Computed values

wurtzite-type GaN with yttrium substituted on 8.33% of the cation sites, (0001) growth plane, +1% biaxial strain, one quasi-random Ga₄₄Y₄N₄₈ simulation cell, free of domain walls / r2SCAN+rVV10 (remark: not checked against measurements) / elastic constant C11: 308 GPa / elastic constant C12: 124 GPa / elastic constant C13: 104 GPa / elastic constant C33: 317 GPa / elastic constant C44: 89 GPa
wurtzite AlN with Sc on 41.7% of the cation sites, stress-free, one quasi-random Al28Sc20N48 cell, single domain / HSE06 hybrid DFT / elastic constant C11: 301 GPa / elastic constant C12: 151 GPa / elastic constant C13: 139 GPa / elastic constant C33: 169 GPa / elastic constant C44: 105 GPa
polar orthorhombic (Pca21) ZrO₂ with Ti on 3.12% of the cation sites, zero stress, single Zr₃₁TiO₆₄ SQS, single domain, axis 1 ∥ long axis, axis 3 ∥ P (fluorite reference) / DFT (PBEsol) (remark: not checked against measurements) / elastic constant C11: 344 GPa / elastic constant C22: 368 GPa / elastic constant C33: 359 GPa / elastic constant C23: 119 GPa / elastic constant C13: 100 GPa / elastic constant C12: 133 GPa
polar o-HfO₂ with 12.5% of the cations replaced by Y and 3.12% of the O sites left vacant as compensation, zero stress, single Hf₂₈Y₄O₆₂ SQS, single domain, axis 1 ∥ long axis, axis 3 ∥ P (fluorite reference) / DFT (PBEsol) (remark: not checked against measurements) / elastic constant C11: 328 GPa / elastic constant C22: 371 GPa / elastic constant C33: 375 GPa / elastic constant C23: 130 GPa / elastic constant C13: 112 GPa / elastic constant C12: 143 GPa
polar Pca2₁ phase of HfO₂ with 3.12 cat.% Si and 3.12 cat.% Sn, zero stress, single Hf₃₀SiSnO₆₄ SQS, single domain, axis 1 ∥ long axis, axis 3 ∥ P (fluorite reference) / DFT-LDA (remark: not checked against measurements) / elastic constant C11: 370 GPa / elastic constant C22: 401 GPa / elastic constant C33: 398 GPa / elastic constant C23: 139 GPa / elastic constant C13: 117 GPa / elastic constant C12: 144 GPa
Sr/Zr co-substituted wurtzite AlN with cation-site fractions of 12.5% Sr and 12.5% Zr, σ = 0, monodomain, single SQS configuration, Al₃₆Sr₆Zr₆N₄₈ / r2SCAN meta-GGA (remark: not checked against measurements) / elastic constant C11: 275 GPa / elastic constant C12: 124 GPa / elastic constant C13: 106 GPa / elastic constant C33: 257 GPa / elastic constant C44: 80 GPa
polar Pca2₁ phase of ZrO₂ with 6.25 cat.% Y and 6.25 cat.% Ta, Zr₂₈Y₂Ta₂O₆₄ SQS (one configuration), (001) film, in-plane strain 0% biaxial, single domain, long axis labelled 1, polarization axis labelled 3 with its sense taken from the fluorite parent / r2SCAN meta-GGA (remark: not checked against measurements) / elastic constant C11: 340 GPa / elastic constant C22: 381 GPa / elastic constant C33: 373 GPa / elastic constant C23: 125 GPa / elastic constant C13: 100 GPa / elastic constant C12: 131 GPa
wurtzite Al₀.₆₇Sc₀.₃₃N co-doped with Hf on 4.17% of cation sites and C on 4.17% of anion sites, σ = 0, monodomain, single SQS configuration, Al₃₀Sc₁₆Hf₂C₂N₄₆ / r2SCAN meta-GGA (remark: not checked against measurements) / elastic constant C11: 305 GPa / elastic constant C12: 152 GPa / elastic constant C13: 130 GPa / elastic constant C33: 196 GPa / elastic constant C44: 107 GPa
polar orthorhombic (Pca21) ZrO2 with N on 1.56% of the anion sites and F on 1.56% of the anion sites, at zero stress, Zr₃₂O₆₂NF supercell without domain walls, tensor axes: 1 long axis, 3 along P (P = 0 in fluorite) / DFT-LDA (remark: not checked against measurements) / elastic constant C11: 404 GPa / elastic constant C22: 394 GPa / elastic constant C33: 380 GPa / elastic constant C23: 136 GPa / elastic constant C13: 129 GPa / elastic constant C12: 166 GPa
polar o-HfO₂ with 6.25% of the cations replaced by Sr and 3.12% of the O sites left vacant as compensation, Hf₃₀Sr₂O₆₂ SQS (one configuration), (111) film, in-plane strain -2% biaxial, single domain, long axis labelled 1, polarization axis labelled 3 with its sense taken from the fluorite parent / DFT-LDA (remark: not checked against measurements) / elastic constant C11: 408 GPa / elastic constant C22: 380 GPa / elastic constant C33: 373 GPa / elastic constant C23: 133 GPa / elastic constant C13: 148 GPa / elastic constant C12: 176 GPa
wurtzite AlN with Sb on 33.3% of the cation sites, stress-free, one quasi-random Al32Sb16N48 cell, single domain / HSE06 hybrid DFT (remark: not checked against measurements) / elastic constant C11: 246 GPa / elastic constant C12: 97 GPa / elastic constant C13: 78 GPa / elastic constant C33: 265 GPa / elastic constant C44: 73 GPa
wurtzite GaN with Mg on 12.5% of the cation sites and Si on 12.5% of the cation sites, stress-free, one quasi-random Ga36Mg6Si6N48 cell, single domain / r2SCAN meta-GGA (remark: not checked against measurements) / elastic constant C11: 343 GPa / elastic constant C12: 126 GPa / elastic constant C13: 95 GPa / elastic constant C33: 365 GPa / elastic constant C44: 95 GPa